When Li/In co-substituted wurtzite ZnO with cation-site fractions of 8.33% Li and 8.33% In (unstressed, disorder represented by a single Zn₄₀Li₄In₄O₄₈ quasirandom cell) is calculated with r²SCAN+rVV10 (remark: not checked against measurements), the electromechanical coupling kt² is 10.6 %.
We ran hybrid DFT (HSE06) on wurtzite Al0.67Sc0.33N with Hf on 2.08% of the cation sites and C on 2.08% of the anion sites (stress-free, one quasi-random Al31Sc16HfCN47 cell) (remark: the same calculation in r2SCAN+rVV10 missed its lab check) and found that its electromechanical coupling kt² is 24.6 %.
When Zn/V co-substituted wurtzite AlN with cation-site fractions of 33.3% Zn and 16.7% V (unstressed, disorder represented by a single Al₂₄Zn₁₆V₈N₄₈ quasirandom cell) is calculated with hybrid DFT (HSE06) (remark: the same calculation in r2SCAN+rVV10 missed its lab check), the electromechanical coupling kt² is 4.5 %.
We ran DFT (r2SCAN) on In-doped wurtzite Zn₀.₆₇Mg₀.₃₃O with In on 8.33% of cation sites and charge-compensating vacancies on 4.17% of cation sites (unstressed, disorder represented by a single Zn₂₆Mg₁₆In₄O₄₈ quasirandom cell) (remark: not checked against measurements) and found that its electromechanical coupling kt² is 34.7 %.
We ran r²SCAN+rVV10 on Sr/Zr co-substituted wurtzite AlN with cation-site fractions of 4.17% Sr and 4.17% Zr (unstressed, disorder represented by a single Al₄₄Sr₂Zr₂N₄₈ quasirandom cell) (remark: this method missed its lab check) and found that its electromechanical coupling kt² is 8.1 %.
We ran DFT (LDA) on wurtzite AlN doped with 8.33% La on the cation sites ((0001) film, εxx = εyy = 0%, single SQS cell (Al₄₄La₄N₄₈)) (remark: the same calculation in r2SCAN+rVV10 missed its lab check) and found that its electromechanical coupling kt² is 7.6 %.
We ran r²SCAN+rVV10 on wurtzite Al₀.₆₇Sc₀.₃₃N doped with 8.33% Ga on the cation sites ((0001) film, εxx = εyy = -1%, single SQS cell (Al₂₈Sc₁₆Ga₄N₄₈)) (remark: this method missed its lab check) and found that its electromechanical coupling kt² is 14.4 %.
We ran DFT (LDA) on Zn/Si co-substituted wurtzite GaN with cation-site fractions of 16.7% Zn and 16.7% Si ((0001) film, εxx = εyy = 0%, single SQS cell (Ga₃₂Zn₈Si₈N₄₈)) (remark: not checked against measurements) and found that its electromechanical coupling kt² is 1.5 %.
We ran DFT (LDA) on Ca/Zr co-substituted wurtzite AlN with cation-site fractions of 16.7% Ca and 16.7% Zr ((0001) film, εxx = εyy = +2%, single SQS cell (Al₃₂Ca₈Zr₈N₄₈)) (remark: the same calculation in r2SCAN+rVV10 missed its lab check) and found that its electromechanical coupling kt² is 24.0 %.
When Zn/Si co-substituted wurtzite AlN with cation-site fractions of 25% Zn and 25% Si (unstressed, disorder represented by a single Al₂₄Zn₁₂Si₁₂N₄₈ quasirandom cell) is calculated with DFT (LDA) (remark: the same calculation in r2SCAN+rVV10 missed its lab check), the electromechanical coupling kt² is 3.9 %.
We ran r²SCAN+rVV10 on Li/Si co-substituted wurtzite AlN with cation-site fractions of 2.08% Li and 4.17% Si (unstressed, disorder represented by a single Al₄₅Si₂LiN₄₈ quasirandom cell) (remark: this method missed its lab check) and found that its electromechanical coupling kt² is 7.0 %.
When Zn/Hf co-substituted wurtzite AlN with cation-site fractions of 16.7% Zn and 16.7% Hf ((0001) film, εxx = εyy = +1%, single SQS cell (Al₃₂Zn₈Hf₈N₄₈)) is calculated with DFT (PBEsol) (remark: the same calculation in r2SCAN+rVV10 missed its lab check), the electromechanical coupling kt² is 18.5 %.
We ran hybrid DFT (HSE06) on wurtzite Al₀.₇₅Sc₀.₂₅N doped with Mg on 18.8% of cation sites and charge-compensated by vacancies on 6.25% of the N sites (unstressed, disorder represented by a single Al₂₇Sc₁₂Mg₉N₄₅ quasirandom cell) (remark: the same calculation in r2SCAN+rVV10 missed its lab check) and found that its electromechanical coupling kt² is 44.9 %.
We ran DFT (r2SCAN) on Li/In co-substituted wurtzite ZnO with cation-site fractions of 4.17% Li and 4.17% In (unstressed, disorder represented by a single Zn₄₄Li₂In₂O₄₈ quasirandom cell) (remark: not checked against measurements) and found that its electromechanical coupling kt² is 9.2 %.
When wurtzite GaN doped with 4.17% In on the cation sites (unstressed, disorder represented by a single Ga₄₆In₂N₄₈ quasirandom cell) is calculated with DFT (LDA) (remark: not checked against measurements), the electromechanical coupling kt² is 1.8 %.
When wurtzite-structure Ga₀.₇₅Sc₀.₂₅N with 12.5% anion-site occupancy by oxygen and 4.17% charge-compensating metal-site vacancies (unstressed, disorder represented by a single Ga₃₄Sc₁₂N₄₂O₆ quasirandom cell) is calculated with r²SCAN+rVV10 (remark: not checked against measurements), the electromechanical coupling kt² is 8.1 %.